With PET-OMAD-S (machine-learned potential), we obtain for rhombohedral TlLiKAs [R3m] (in the unit cell of KLiTlSb) an elastic constant C44 of 5.79 GPa, an isotropic Poisson ratio (VRH) of 0.226, a longitudinal sound speed in the polycrystalline material of 2.182 km/s, an isotropic aggregate VS of 1.298 km/s and a Debye temperature from elastic wave velocities of 135.9 K.